Computed values

r²SCAN run on YCuGa2Al [I-4m2] finished: CIELAB lightness L* = 78, a* coordinate in CIELAB color space = 2, yellowness (b*) = 0.00, colour coordinate C* (CIELAB) = 2